Calculated properties

formula	space group	system	method	remark	migration barrier for diffusion along [001] (without zero-point energy) [eV]	migration barrier for diffusion along [001] (with zero-point energy from r2SCAN) [eV]
Ru	P6_3/mmc, No. 194	O interstitial migration	PBEsol on rescaled r2SCAN geometries	the same calculation in r2SCAN missed its lab check on diffusivities; reaching this path from the most stable site may cost more	1.07	1.04